{"compound": "ScIn2N3", "space_group": "#71", "method": "PET-OMat-S (machine-learned potential)", "Hill-averaged shear modulus GH [GPa]": 95.37, "E_VRH [GPa]": 240.7, "Poisson's ratio from the Hill-averaged bulk and shear moduli": 0.262, "polycrystalline longitudinal elastic wave velocity vl [km s⁻¹]": 6.511, "polycrystalline shear wave velocity [km s⁻¹]": 3.698, "elastic-constant Debye temperature TD [K]": 526.5}
{"compound": "Mo2WAl9", "space_group": "#69", "method": "PET-OMAD-S (machine-learned potential)", "Hill-averaged shear modulus GH [GPa]": 72.81, "E_VRH [GPa]": 184.5, "Poisson's ratio from the Hill-averaged bulk and shear moduli": 0.267, "polycrystalline longitudinal elastic wave velocity vl [km s⁻¹]": 6.307, "polycrystalline shear wave velocity [km s⁻¹]": 3.556, "elastic-constant Debye temperature TD [K]": 479.0}
{"compound": "La4Lu2O9", "space_group": "#156", "method": "PET-OMAD-S (machine-learned potential)", "remark": "doubtful: it relaxed to a cell whose proportions differ from the given one's by over 8%", "Hill-averaged shear modulus GH [GPa]": 114.2, "E_VRH [GPa]": 271.4, "elastic modulus C11 [GPa]": 333.6, "elastic modulus C12 [GPa]": 66.52, "elastic modulus C13 [GPa]": 83.82, "elastic modulus C33 [GPa]": 200.8}
{"compound": "Na2YKI5Br", "space_group": "#1", "method": "DFT-PBEsol", "Hill-averaged shear modulus GH [GPa]": 4.55, "E_VRH [GPa]": 11.78, "Poisson's ratio from the Hill-averaged bulk and shear moduli": 0.293, "polycrystalline longitudinal elastic wave velocity vl [km s⁻¹]": 2.053, "polycrystalline shear wave velocity [km s⁻¹]": 1.111}
{"compound": "Ti2WPt", "space_group": "#225", "method": "PET-OMat-S (machine-learned potential)", "Hill-averaged shear modulus GH [GPa]": 87.53, "E_VRH [GPa]": 228.5, "elastic modulus C11 [GPa]": 321.5, "elastic modulus C12 [GPa]": 132.7, "elastic modulus C44 [GPa]": 83.22, "Poisson's ratio from the Hill-averaged bulk and shear moduli": 0.305}
{"compound": "Rb2H2S", "space_group": "#15", "method": "DFT-PBEsol", "Hill-averaged shear modulus GH [GPa]": 7.76, "E_VRH [GPa]": 20.36, "Poisson's ratio from the Hill-averaged bulk and shear moduli": 0.312, "polycrystalline longitudinal elastic wave velocity vl [km s⁻¹]": 3.070, "polycrystalline shear wave velocity [km s⁻¹]": 1.606}
{"compound": "Cs2Rb2Li2BiSb", "space_group": "#6", "method": "SevenNet-l3i5+D3(BJ) (machine-learned potential)", "remark": "doubtful: it relaxed to a cell whose proportions differ from the given one's by over 8%", "Hill-averaged shear modulus GH [GPa]": 7.36, "E_VRH [GPa]": 19.02, "highest Gamma-point phonon wavenumber of the calculated cell [cm^-1]": 475.8, "mixing energy relative to CsRbLiSb and CsRbLiBi in the P21/m structure [meV/atom]": 1.398, "Poisson's ratio from the Hill-averaged bulk and shear moduli": 0.291, "polycrystalline longitudinal elastic wave velocity vl [km s⁻¹]": 2.493}
{"compound": "Nb3Al5", "space_group": "#47", "method": "MACE-MPA-0 (machine-learned potential)", "Hill-averaged shear modulus GH [GPa]": 68.56, "E_VRH [GPa]": 179.2, "Poisson's ratio from the Hill-averaged bulk and shear moduli": 0.307, "polycrystalline longitudinal elastic wave velocity vl [km s⁻¹]": 6.861, "polycrystalline shear wave velocity [km s⁻¹]": 3.619, "elastic-constant Debye temperature TD [K]": 474.1}
{"compound": "InSnF5", "space_group": "#71", "method": "DFT-PBEsol", "Hill-averaged shear modulus GH [GPa]": 9.49, "E_VRH [GPa]": 25.71, "Poisson's ratio from the Hill-averaged bulk and shear moduli": 0.354, "polycrystalline longitudinal elastic wave velocity vl [km s⁻¹]": 3.313, "polycrystalline shear wave velocity [km s⁻¹]": 1.574, "elastic-constant Debye temperature TD [K]": 193.1}
{"compound": "Mg2Cu2SnSb", "space_group": "#115", "method": "PET-OMAD-S (machine-learned potential)", "Hill-averaged shear modulus GH [GPa]": 38.63, "E_VRH [GPa]": 97.75, "highest Gamma-point phonon wavenumber of the calculated cell [cm^-1]": 242.6, "mixing energy relative to MgCuSn and MgCuSb in the F-43m structure [meV/atom]": -1.470, "Poisson's ratio from the Hill-averaged bulk and shear moduli": 0.265, "polycrystalline longitudinal elastic wave velocity vl [km s⁻¹]": 4.509}
{"compound": "SrMg2P2O8", "space_group": "#148", "method": "SevenNet-0 (machine-learned potential)", "Hill-averaged shear modulus GH [GPa]": 44.01, "E_VRH [GPa]": 108.1, "elastic modulus C11 [GPa]": 182.7, "elastic modulus C12 [GPa]": 65.03, "elastic modulus C13 [GPa]": 32.17, "elastic modulus C33 [GPa]": 64.40}
{"compound": "Na2RaSnSe4", "space_group": "#121", "method": "DFT-PBEsol", "Hill-averaged shear modulus GH [GPa]": 7.90, "E_VRH [GPa]": 21.63, "elastic modulus C11 [GPa]": 54.61, "elastic modulus C12 [GPa]": 19.91, "elastic modulus C13 [GPa]": 16.02, "elastic modulus C33 [GPa]": 39.51}
{"compound": "Hf3Zn2In", "space_group": "#123", "method": "PET-OMat-S (machine-learned potential)", "Hill-averaged shear modulus GH [GPa]": 42.09, "E_VRH [GPa]": 111.0, "elastic modulus C11 [GPa]": 139.4, "elastic modulus C12 [GPa]": 87.28, "elastic modulus C13 [GPa]": 83.72, "elastic modulus C33 [GPa]": 132.9}
{"compound": "LiClF6", "space_group": "#148", "method": "PET-MAD-S 1.6 (machine-learned potential)", "remark": "doubtful: it relaxed to a cell whose proportions differ from the given one's by over 8%", "Hill-averaged shear modulus GH [GPa]": 6.72, "E_VRH [GPa]": 17.18, "elastic modulus C11 [GPa]": 14.31, "elastic modulus C12 [GPa]": 5.38, "elastic modulus C13 [GPa]": 8.62, "elastic modulus C33 [GPa]": 70.99}
{"compound": "MnCo5P", "space_group": "#123", "method": "PET-OMat-S (machine-learned potential)", "Hill-averaged shear modulus GH [GPa]": 131.3, "E_VRH [GPa]": 325.8, "elastic modulus C11 [GPa]": 343.8, "elastic modulus C12 [GPa]": 138.8, "elastic modulus C13 [GPa]": 147.7, "elastic modulus C33 [GPa]": 326.5}
{"compound": "La2LiCuSi2", "space_group": "#187", "method": "MACE-MPA-0 (machine-learned potential)", "Hill-averaged shear modulus GH [GPa]": 33.97, "E_VRH [GPa]": 84.89, "elastic modulus C11 [GPa]": 122.6, "elastic modulus C12 [GPa]": 28.80, "elastic modulus C13 [GPa]": 42.83, "elastic modulus C33 [GPa]": 59.12}